DFT results

r²SCAN gives CsRbNbF6 (P-31c) a magnetic moment of 0.11 μB per atom. r2SCAN+U predicts that TlUCl6 (C2/m) has a magnetic moment of 0.00 μB per atom. r²SCAN predicts that MnNi3Al4 (P4/mmm) has a magnetic moment of 0.00 μB per atom. r²SCAN gives Sc3FeRh4 (P4/mmm) a magnetic moment of 0.00 μB per atom. r2SCAN+rVV10 predicts that FeVSe2 (P-4m2) has a magnetic moment of 0.25 μB per atom. r²SCAN gives Mn2CuAl3 (P4/mmm) a magnetic moment of 0.00 μB per atom. r²SCAN gives Ta3Fe20B6 (Fm-3m) a magnetic moment of 1.48 μB per atom. r²SCAN gives Fr2NaRuF6 (Fm-3m) a magnetic moment of 0.10 μB per atom. r2SCAN+rVV10 predicts that In2Pa2S5 (Cmce) has a magnetic moment of 0.22 μB per atom. r2SCAN+U predicts that Ni2CoTi3(PO4)6 (P1) has a magnetic moment of 0.03 μB per atom. r²SCAN gives Sc4CuZn (P4/mmm) a magnetic moment of 0.38 μB per atom. r²SCAN gives Co3Pt12Cu (P4/mmm) a magnetic moment of 0.57 μB per atom. r²SCAN gives Ta3Fe8Ga (P3m1) a magnetic moment of 1.31 μB per atom. r²SCAN gives Na3Mn3CrSe8 (R-3m) a magnetic moment of 0.93 μB per atom. r²SCAN gives Ni24Ir5 (I-43m) a magnetic moment of 0.81 μB per atom. r²SCAN gives AgIr2F11 (I4/mcm) a magnetic moment of 0.00 μB per atom. r2SCAN+U gives Rb4Mg3MnF12 (Im-3m) a magnetic moment of 0.25 μB per atom. r²SCAN predicts that NbV6W (Amm2) has a magnetic moment of 0.00 μB per atom. r²SCAN predicts that Sc3Co2In4 (P-6) has a magnetic moment of 0.07 μB per atom. r2SCAN+U gives Sr3CuNb2O9 (C2/m) a magnetic moment of 0.00 μB per atom. r²SCAN predicts that Ni3Rh8 (C2/m) has a magnetic moment of 0.00 μB per atom. r2SCAN+rVV10 gives Cs2Sc2PaS6 (C2/m) a magnetic moment of 0.09 μB per atom. r²SCAN gives Sc8CuAg2 (C2/m) a magnetic moment of 0.00 μB per atom. r²SCAN gives CuFe3Cr8S16 (P-4m2) a magnetic moment of 0.39 μB per atom. r2SCAN+U gives Li3Cr2VO6 (C2/m) a magnetic moment of 0.00 μB per atom. r²SCAN gives Ti4FeIr (P4/mmm) a magnetic moment of 0.04 μB per atom. r²SCAN gives CaY2Ag (P4mm) a magnetic moment of 0.46 μB per atom. r2SCAN+rVV10 gives Rb2MnAlSe4 (Fddd) a magnetic moment of 0.50 μB per atom. r2SCAN+rVV10 predicts that chromium sulfide chloride (R3m) has a magnetic moment of 1.00 μB per atom. r²SCAN gives Hf4Co2IrCu (R-3m) a magnetic moment of 0.25 μB per atom. r²SCAN gives Sr2ScRuO6 (Fm-3m) a magnetic moment of 0.00 μB per atom. r2SCAN+U predicts that Cs2CeTa2O7 (C2/m) has a magnetic moment of 0.10 μB per atom.